DFT results

Calculations on ZnAlInO4 (Imma) with r²SCAN yield a highest phonon frequency at q = 0 for the cell used in the calculation of 670.0 cm-1 and an energy of mixing ΔE_mix (reference states: ZnAl2O4 and ZnIn2O4, both in space group Fd-3m) of 71.15 meV/atom.
With PET-OMAD-S (machine-learned potential), we obtain for Tl2ZrCl4I2 (C2/m) a highest phonon frequency at q = 0 for the cell used in the calculation of 304.6 cm-1.
With rVV10, we obtain for As3PTe6 (Pm) (remark: doubtful: the cells may differ in a second way, such as a distortion that only some of them made, so their differences needn't come from the stated change) a highest phonon frequency at q = 0 for the cell used in the calculation of 245.9 cm-1.
Calculations on GeSi3 (C2/m) with GGA-PBEsol yield a highest phonon frequency at q = 0 for the cell used in the calculation of 498.8 cm-1.
With GGA-PBEsol, we obtain for RbKCu2O2 (Amm2) a highest phonon frequency at q = 0 for the cell used in the calculation of 622.8 cm-1 and an energy of mixing ΔE_mix (reference states: KCuO and RbCuO, both in space group Cmcm) of 5.302 meV/atom.
With GGA-PBEsol, we obtain for AlN (F-43m) a highest phonon frequency at q = 0 for the cell used in the calculation of 716.2 cm-1.
Calculations on Pd3Au2Sn (P2/m) with MACE-MPA-0 (machine-learned potential) yield a highest phonon frequency at q = 0 for the cell used in the calculation of 166.2 cm-1.
With DFT-LDA, we obtain for NaSr2O6I (Fm-3m) a highest phonon frequency at q = 0 for the cell used in the calculation of 778.1 cm-1.
With SevenNet-0 (machine-learned potential), we obtain for In3GaAs2NSb (Cm) a highest phonon frequency at q = 0 for the cell used in the calculation of 426.2 cm-1.
Calculations on Mg2CdHgSe4 (I-4) with HSE yield a highest phonon frequency at q = 0 for the cell used in the calculation of 287.3 cm-1 and an energy of mixing ΔE_mix (reference states: MgHgSe2 and MgCdSe2, both in space group I-42d) of 0.275 meV/atom.
Calculations on Ba6BiSb2Br3 (C2/m) with r²SCAN yield a highest phonon frequency at q = 0 for the cell used in the calculation of 116.0 cm-1 and an energy of mixing ΔE_mix (reference states: Ba2SbBr and Ba2BiBr, both in space group R-3m) of 0.245 meV/atom.
With r²SCAN, we obtain for MgGaAlSe2STe (P1) a highest phonon frequency at q = 0 for the cell used in the calculation of 412.3 cm-1 and an energy of mixing ΔE_mix (reference states: MgGaAlSe3Te and MgGaAlS3Te, both in space group P1) of 1.995 meV/atom.
With HSE, we obtain for InFeBr6 (P-1) a highest phonon frequency at q = 0 for the cell used in the calculation of 204.6 cm-1.
With SOGGA11, we obtain for Rb2NaCe3S6 (C2/m) a highest phonon frequency at q = 0 for the cell used in the calculation of 232.4 cm-1 and a highest spin moment of any atom of 0.947 μB.
Calculations on normal spinel Mg2SnO4 with GGA-PBEsol yield a highest phonon frequency at q = 0 for the cell used in the calculation of 699.8 cm-1.
With GGA-PBEsol, we obtain for BaCa2SrTaNbO9 (P3m1) a highest phonon frequency at q = 0 for the cell used in the calculation of 866.8 cm-1.
With r²SCAN, we obtain for HfZr2GeO8 (I-42m) a highest phonon frequency at q = 0 for the cell used in the calculation of 766.2 cm-1 and an energy of mixing ΔE_mix (reference states: Zr3GeO8 and Hf3GeO8, both in space group I-42m) of -1.003 meV/atom.
Calculations on CdHgSe2 (P-4m2) with GGA-PBEsol yield a highest phonon frequency at q = 0 for the cell used in the calculation of 182.8 cm-1 and an energy of mixing ΔE_mix (reference states: CdSe and HgSe, both in space group F-43m) of 4.418 meV/atom.
With HSE, we obtain for Zn2SnSe3S (Cm) a highest phonon frequency at q = 0 for the cell used in the calculation of 335.8 cm-1 and an energy of mixing ΔE_mix (reference states: Zn2SnSe4 and Zn2SnS4, both in space group I-42m) of 2.902 meV/atom.
Calculations on Cu2GaAlO4 (I-4) with GGA-PBEsol yield a highest phonon frequency at q = 0 for the cell used in the calculation of 713.4 cm-1.
Calculations on V4Rh4ZnIn3 (I4mm) with r²SCAN yield a highest phonon frequency at q = 0 for the cell used in the calculation of 321.4 cm-1.
Calculations on LaPt2Ag2 (Fmmm) with PET-MAD-S 1.6 (machine-learned potential) yield a highest phonon frequency at q = 0 for the cell used in the calculation of 184.8 cm-1.
Calculations on InAl2AsSb2 (Cm) with GGA-PBEsol yield a highest phonon frequency at q = 0 for the cell used in the calculation of 323.4 cm-1.
With PET-OMat-S (machine-learned potential), we obtain for MgPd2O3 (Immm) a highest phonon frequency at q = 0 for the cell used in the calculation of 408.2 cm-1.
With SevenNet-l3i5 (machine-learned potential), we obtain for TiNbB2 (Pm) a highest phonon frequency at q = 0 for the cell used in the calculation of 584.1 cm-1 and an energy of mixing ΔE_mix (reference states: NbB and TiB, both in space group Cmcm) of -6.173 meV/atom.
Calculations on Rb2LiIrI4Br2 (C2/m) with PET-OMAD-S (machine-learned potential) yield a highest phonon frequency at q = 0 for the cell used in the calculation of 297.5 cm-1 and an energy of mixing ΔE_mix (reference states: Rb2LiIrBr6 and Rb2LiIrI6, both in space group P-3m1) of 2.830 meV/atom.
With r²SCAN, we obtain for BaSr2Mg2As4 (C2/m) a highest phonon frequency at q = 0 for the cell used in the calculation of 286.8 cm-1 and an energy of mixing ΔE_mix (reference states: Ba3Mg2As4 and Sr3Mg2As4, both in space group C2/m) of 22.01 meV/atom.
Calculations on Hg4Zn4Se5S3 (P1) with GGA-PBEsol yield a highest phonon frequency at q = 0 for the cell used in the calculation of 309.1 cm-1 and an energy of mixing ΔE_mix (reference states: HgZnS2 and HgZnSe2, both in space group Pna21) of 1.619 meV/atom.
Calculations on NaZn2GaO4 (I-42m) with HSE yield a highest phonon frequency at q = 0 for the cell used in the calculation of 660.5 cm-1.
With r²SCAN, we obtain for KNa2As (Pmmn) a highest phonon frequency at q = 0 for the cell used in the calculation of 220.8 cm-1.
With r²SCAN, we obtain for AuCrS2 (R-3m) (+2% biaxial strain in the (10-10) plane) a highest phonon frequency at q = 0 for the cell used in the calculation of 406.4 cm-1, a highest spin moment of any atom of 2.890 μB, an energy relative to the unstrained structure of 10.77 meV/atom and a ⟨σ∥⟩ (tension positive) of 4.379 GPa.
With r²SCAN, we obtain for KRb2ScCl6 (R-3) a highest phonon frequency at q = 0 for the cell used in the calculation of 292.8 cm-1 and an energy of mixing ΔE_mix (reference states: K3ScCl6 and Rb3ScCl6, both in space group R-3) of -12.95 meV/atom.